Relaxed structures from a DFT study of Y on Ta's site at the 1/2⟨111⟩ screw dislocation in Ta (Im-3m)

They can include metastable forms and reference structures, such as a clean host or a free molecule. Learned potentials proposed many of the starting structures, and made any amorphous part.

The host after the guest has left (Ta405), relaxed in PBEsol with the first 222 atoms held:
405
Lattice="20.1175 -20.9409 1.3583 20.1175 20.9409 -1.3583 0 0 8.5265" pbc="T T T"
Ta 11.43 10.471 -0.601
Ta 15.443 8.143 -0.408
Ta 23.479 8.151 -0.363
Ta 23.48 12.792 -0.355
Ta 19.458 5.823 -0.274
Ta 19.456 10.471 -0.34
Ta 19.476 1.164 -0.065
Ta 6.075 5.815 -0.018
Ta 15.485 -1.178 0.117
Ta 10.098 3.543 0.249
Ta 4.705 -1.177 0.336
Ta 10.095 8.146 0.263
Ta 11.452 -3.509 0.509
Ta 14.115 5.815 0.529
Ta 14.104 10.471 0.475
Ta 26.17 12.791 0.496
Ta 11.443 -8.153 0.598
Ta 18.118 8.146 0.607
Ta 22.138 10.472 0.596
Ta 8.746 1.156 0.714
Ta 4.737 3.485 0.741
Ta 22.137 5.828 0.661
Ta 22.138 15.115 0.682
Ta 18.129 3.491 0.756
Ta 7.401 -5.836 0.891
Ta 14.124 1.143 0.868
Ta 18.154 -1.172 1.024
Ta 22.176 -3.49 1.143
Ta 8.749 5.826 1.104
Ta 18.168 -5.827 1.238
Ta 3.366 -3.504 1.169
Ta 7.351 -1.213 1.179
Ta 22.187 -12.796 1.279
Ta 22.187 -8.145 1.292
Ta 14.141 -3.52 1.258
Ta 26.201 -10.47 1.424
Ta 14.135 -8.151 1.41
Ta 12.771 8.145 1.365
Ta 12.771 3.489 1.484
Ta 16.779 10.472 1.513
Ta 24.824 10.471 1.48
Ta 10.095 -5.832 1.634
Ta 10.096 -1.192 1.639
Ta 16.785 5.818 1.579
Ta 20.797 8.15 1.568
Ta 20.796 12.794 1.581
Ta 24.825 15.109 1.56
Ta 20.803 3.499 1.711
Ta 16.803 1.158 1.829
Ta 7.421 3.49 1.853
Ta 6.049 -3.521 2.023
Ta 20.829 -1.164 1.964
Ta 16.823 -3.507 2.117
Ta 12.84 -1.213 2.105
Ta 20.849 -10.471 2.239
Ta 20.847 -5.822 2.173
Ta 11.442 5.825 2.249
Ta 11.43 10.471 2.241
Ta 24.862 -12.799 2.291
Ta 16.826 -8.151 2.261
Ta 24.862 -8.143 2.306
Ta 12.789 -5.837 2.379
Ta 6.066 1.143 2.444
Ta 15.443 8.143 2.435
Ta 28.875 -10.47 2.5
Ta 23.479 8.151 2.48
Ta 19.456 10.471 2.502
Ta 23.48 12.792 2.488
Ta 11.444 1.152 2.59
Ta 15.453 3.483 2.594
Ta 19.458 5.823 2.568
Ta 8.746 -8.153 2.663
Ta 8.739 -3.509 2.764
Ta 19.476 1.164 2.777
Ta 6.075 5.815 2.825
Ta 19.502 -3.498 3.03
Ta 15.485 -1.178 2.959
Ta 23.519 -15.124 3.134
Ta 10.098 3.543 3.091
Ta 10.095 8.146 3.105
Ta 23.526 -10.471 3.228
Ta 19.508 -8.149 3.173
Ta 15.482 -5.833 3.197
Ta 23.52 -5.817 3.162
Ta 4.705 -1.177 3.178
Ta 14.104 10.471 3.317
Ta 26.17 12.791 3.339
Ta 27.534 -12.796 3.361
Ta 11.443 -8.153 3.44
Ta 11.452 -3.509 3.352
Ta 14.115 5.815 3.371
Ta 18.118 8.146 3.449
Ta 22.138 10.472 3.438
Ta 22.137 5.828 3.503
Ta 22.138 15.115 3.524
Ta 8.746 1.156 3.556
Ta 4.737 3.485 3.583
Ta 18.129 3.491 3.598
Ta 7.401 -5.836 3.733
Ta 14.124 1.143 3.71
Ta 18.154 -1.172 3.866
Ta 8.749 5.826 3.946
Ta 3.366 -3.504 4.011
Ta 22.176 -3.49 3.985
Ta 7.351 -1.213 4.021
Ta 22.187 -12.796 4.121
Ta 22.187 -8.145 4.134
Ta 18.168 -5.827 4.08
Ta 14.141 -3.52 4.1
Ta 12.771 8.145 4.207
Ta 26.201 -10.47 4.266
Ta 14.135 -8.151 4.252
Ta 12.771 3.489 4.326
Ta 24.824 10.471 4.322
Ta 16.785 5.818 4.422
Ta 20.797 8.15 4.41
Ta 16.779 10.472 4.355
Ta 20.796 12.794 4.423
Ta 24.825 15.109 4.402
Ta 10.095 -5.832 4.476
Ta 10.096 -1.192 4.481
Ta 20.803 3.499 4.553
Ta 16.803 1.158 4.671
Ta 7.421 3.49 4.695
Ta 20.829 -1.164 4.806
Ta 6.049 -3.521 4.865
Ta 12.84 -1.213 4.947
Ta 20.846 -5.822 5.015
Ta 16.823 -3.507 4.959
Ta 24.862 -12.799 5.134
Ta 20.849 -10.471 5.081
Ta 16.826 -8.151 5.103
Ta 24.862 -8.143 5.149
Ta 11.441 5.825 5.091
Ta 11.43 10.471 5.083
Ta 12.789 -5.837 5.221
Ta 28.875 -10.47 5.342
Ta 6.066 1.143 5.286
Ta 15.443 8.143 5.277
Ta 23.479 8.151 5.322
Ta 19.456 10.471 5.344
Ta 23.48 12.792 5.33
Ta 11.444 1.152 5.432
Ta 15.453 3.483 5.436
Ta 19.458 5.823 5.41
Ta 8.746 -8.153 5.505
Ta 8.739 -3.509 5.606
Ta 19.476 1.164 5.619
Ta 6.075 5.815 5.667
Ta 15.485 -1.178 5.801
Ta 19.502 -3.498 5.872
Ta 10.098 3.543 5.934
Ta 10.094 8.146 5.947
Ta 23.519 -15.124 5.976
Ta 19.508 -8.149 6.015
Ta 15.482 -5.833 6.039
Ta 23.52 -5.817 6.004
Ta 4.705 -1.177 6.02
Ta 23.526 -10.471 6.07
Ta 27.534 -12.796 6.204
Ta 11.452 -3.509 6.194
Ta 14.115 5.815 6.213
Ta 14.104 10.471 6.159
Ta 26.17 12.791 6.181
Ta 11.443 -8.153 6.282
Ta 22.137 5.828 6.345
Ta 18.118 8.146 6.291
Ta 22.138 10.472 6.28
Ta 8.746 1.156 6.398
Ta 4.736 3.485 6.425
Ta 18.129 3.491 6.441
Ta 22.138 15.115 6.365
Ta 7.401 -5.836 6.575
Ta 14.124 1.143 6.553
Ta 18.154 -1.172 6.708
Ta 22.176 -3.49 6.827
Ta 8.749 5.826 6.788
Ta 18.168 -5.827 6.922
Ta 3.366 -3.504 6.854
Ta 14.141 -3.52 6.942
Ta 7.351 -1.213 6.863
Ta 22.187 -12.796 6.963
Ta 22.187 -8.145 6.976
Ta 12.771 8.145 7.049
Ta 26.201 -10.47 7.108
Ta 14.135 -8.151 7.094
Ta 12.771 3.489 7.168
Ta 16.779 10.472 7.197
Ta 24.824 10.471 7.163
Ta 24.825 15.109 7.244
Ta 10.095 -5.832 7.318
Ta 10.096 -1.192 7.323
Ta 16.785 5.818 7.263
Ta 20.797 8.15 7.252
Ta 20.796 12.794 7.264
Ta 20.803 3.499 7.395
Ta 16.803 1.158 7.513
Ta 7.421 3.49 7.536
Ta 20.829 -1.164 7.649
Ta 6.049 -3.521 7.707
Ta 16.823 -3.507 7.802
Ta 12.839 -1.213 7.789
Ta 20.849 -10.471 7.924
Ta 16.826 -8.151 7.946
Ta 20.847 -5.822 7.858
Ta 11.442 5.825 7.933
Ta 24.862 -12.799 7.976
Ta 24.862 -8.143 7.991
Ta 12.789 -5.837 8.063
Ta 6.066 1.143 8.128
Ta 28.875 -10.47 8.185
Ta 8.746 -8.153 8.347
Ta 11.444 1.152 8.274
Ta 15.453 3.483 8.277
Ta 8.739 -3.509 8.448
Ta 19.502 -3.498 8.715
Ta 23.519 -15.124 8.819
Ta 23.52 -5.817 8.846
Ta 23.526 -10.471 8.913
Ta 19.508 -8.149 8.858
Ta 15.482 -5.833 8.882
Ta 27.534 -12.796 9.046
Ta 20.805 17.441 -1.129
Ta 27.514 10.472 -0.515
Ta 27.507 5.845 -0.371
Ta 15.441 12.796 -0.429
Ta 19.46 15.118 -0.281
Ta 23.483 3.502 -0.169
Ta 34.297 3.538 -0.207
Ta 19.476 19.773 -0.079
Ta 27.516 1.189 0.028
Ta 23.505 -1.156 0.114
Ta 36.913 -1.161 0.26
Ta 32.903 1.171 0.251
Ta 27.524 -3.485 0.415
Ta 30.199 5.834 0.396
Ta 26.165 8.156 0.527
Ta 18.119 12.795 0.599
Ta 31.548 -5.82 0.728
Ta 31.549 -1.217 0.722
Ta 18.129 17.447 0.712
Ta 26.158 3.508 0.761
Ta 22.157 1.17 0.908
Ta 35.572 -3.491 1.01
Ta 32.911 5.832 1.016
Ta 18.166 -15.115 1.184
Ta 26.185 -1.152 1.153
Ta 30.199 1.177 1.177
Ta 18.169 -10.472 1.3
Ta 12.765 12.795 1.347
Ta 14.132 -12.784 1.399
Ta 26.196 -5.813 1.363
Ta 35.585 1.181 1.388
Ta 28.861 8.159 1.357
Ta 3.383 1.158 1.472
Ta 16.783 15.122 1.545
Ta 10.092 -10.467 1.649
Ta 30.209 -8.144 1.612
Ta 30.201 -3.498 1.563
Ta 28.808 3.542 1.627
Ta 24.82 5.832 1.593
Ta 20.805 17.441 1.713
Ta 34.227 -5.821 1.835
Ta 20.825 -19.78 1.858
Ta 24.833 1.175 1.885
Ta 16.828 -17.441 2.015
Ta 34.227 -1.164 1.974
Ta 20.845 -15.119 2.129
Ta 31.553 3.517 2.136
Ta 31.557 8.155 2.116
Ta 16.825 -12.788 2.241
Ta 24.85 -3.486 2.174
Ta 2.033 -1.172 2.253
Ta 28.872 -1.16 2.295
Ta 27.515 10.472 2.327
Ta 12.789 -10.468 2.437
Ta 38.266 1.165 2.368
Ta 15.441 12.796 2.413
Ta 28.869 -5.816 2.456
Ta 27.507 5.845 2.471
Ta 34.297 3.538 2.635
Ta 19.46 15.119 2.561
Ta 32.897 -3.499 2.722
Ta 23.483 3.502 2.673
Ta 19.476 19.773 2.763
Ta 19.499 -17.447 2.947
Ta 27.516 1.189 2.87
Ta 23.505 -1.156 2.956
Ta 15.483 -15.1 3.143
Ta 36.913 -1.161 3.102
Ta 32.903 1.171 3.094
Ta 19.511 -12.794 3.153
Ta 30.199 5.834 3.238
Ta 15.481 -10.472 3.264
Ta 27.524 -3.485 3.258
Ta 27.536 -8.142 3.366
Ta 26.166 8.156 3.37
Ta 18.118 12.795 3.441
Ta 31.548 -5.82 3.57
Ta 31.549 -1.217 3.564
Ta 26.158 3.508 3.604
Ta 18.128 17.447 3.554
Ta 22.157 1.17 3.751
Ta 22.173 -17.452 3.922
Ta 35.572 -3.491 3.853
Ta 32.911 5.831 3.858
Ta 18.166 -15.115 4.026
Ta 26.185 -1.152 3.995
Ta 30.199 1.177 4.019
Ta 18.169 -10.472 4.142
Ta 14.133 -12.784 4.241
Ta 26.196 -5.813 4.205
Ta 35.584 1.181 4.231
Ta 28.861 8.159 4.199
Ta 12.766 12.795 4.189
Ta 3.383 1.158 4.314
Ta 30.201 -3.499 4.405
Ta 24.82 5.832 4.436
Ta 16.783 15.122 4.387
Ta 10.093 -10.467 4.491
Ta 30.209 -8.144 4.455
Ta 28.808 3.542 4.469
Ta 20.805 17.441 4.555
Ta 20.824 -19.78 4.7
Ta 34.226 -5.82 4.677
Ta 24.833 1.174 4.727
Ta 34.227 -1.164 4.816
Ta 16.827 -17.441 4.857
Ta 20.845 -15.119 4.971
Ta 24.85 -3.486 5.016
Ta 31.552 3.516 4.979
Ta 31.557 8.154 4.959
Ta 16.825 -12.789 5.083
Ta 2.033 -1.172 5.095
Ta 28.872 -1.16 5.137
Ta 38.266 1.164 5.21
Ta 27.515 10.472 5.169
Ta 12.789 -10.468 5.279
Ta 28.869 -5.816 5.298
Ta 27.507 5.845 5.313
Ta 15.441 12.796 5.255
Ta 19.46 15.119 5.403
Ta 23.483 3.502 5.516
Ta 34.297 3.537 5.477
Ta 32.896 -3.499 5.564
Ta 19.477 19.773 5.605
Ta 27.516 1.188 5.713
Ta 19.499 -17.447 5.789
Ta 23.505 -1.156 5.798
Ta 36.913 -1.161 5.944
Ta 32.903 1.171 5.935
Ta 15.483 -15.1 5.986
Ta 19.51 -12.794 5.995
Ta 15.481 -10.472 6.106
Ta 27.525 -3.485 6.1
Ta 30.199 5.834 6.08
Ta 27.536 -8.142 6.208
Ta 26.166 8.156 6.212
Ta 18.118 12.795 6.283
Ta 31.548 -5.82 6.412
Ta 31.549 -1.218 6.407
Ta 26.158 3.508 6.446
Ta 18.128 17.447 6.396
Ta 22.157 1.17 6.593
Ta 35.572 -3.491 6.695
Ta 32.91 5.831 6.7
Ta 22.173 -17.452 6.764
Ta 26.185 -1.152 6.837
Ta 18.166 -15.115 6.868
Ta 30.199 1.177 6.862
Ta 18.169 -10.472 6.984
Ta 26.196 -5.813 7.047
Ta 28.861 8.159 7.042
Ta 12.765 12.795 7.031
Ta 14.132 -12.784 7.084
Ta 35.584 1.181 7.073
Ta 30.201 -3.499 7.247
Ta 3.384 1.158 7.156
Ta 16.783 15.122 7.23
Ta 10.092 -10.467 7.334
Ta 30.209 -8.144 7.297
Ta 28.808 3.542 7.312
Ta 24.82 5.832 7.278
Ta 20.824 -19.78 7.542
Ta 34.226 -5.821 7.519
Ta 24.833 1.175 7.569
Ta 16.828 -17.441 7.7
Ta 34.228 -1.164 7.659
Ta 20.845 -15.119 7.813
Ta 31.552 3.517 7.821
Ta 31.557 8.154 7.801
Ta 16.825 -12.789 7.926
Ta 24.85 -3.486 7.858
Ta 2.033 -1.172 7.937
Ta 28.872 -1.16 7.979
Ta 12.789 -10.468 8.122
Ta 28.869 -5.817 8.141
Ta 38.266 1.164 8.052
Ta 32.896 -3.499 8.406
Ta 19.499 -17.447 8.631
Ta 15.482 -15.1 8.828
Ta 19.51 -12.794 8.837
Ta 15.481 -10.472 8.948
Ta 27.536 -8.142 9.05
Ta 22.173 -17.452 9.607
